Simulation summary

r2SCAN+rVV10 gives the reaction CH3* → CH2* + H* (decomposition of an adsorbed fragment; the group's H moves to a surface C atom that is two bonds from its site) at two neighbouring atoms of a step's edge (C-CH3 and bare C) on otherwise H-covered 4H-SiC(0001) with bilayer steps (2.62 nm² cell) (remark: this method missed its lab check on barriers) an energy barrier of 1.32 eV and an activation energy of the reverse reaction of 1.60 eV.
r2SCAN+rVV10//rev-vdW-DF2 predicts that solid Ru(C11H16)(acac)2 (C11H16 has SMILES CC1=CCC2CC1CC=C2C) (molecular solid, C2/c, 4 f.u. per primitive cell) (remark: the same calculation in rev-vdW-DF2 missed its lab check on differences between like compounds) has a ΔE_sub (static, no vibrations) of 135.2 kJ mol⁻¹ and a Δ_subH at 298 K (approximated by static Δ_subE − 2RT) of 130.2 kJ mol⁻¹.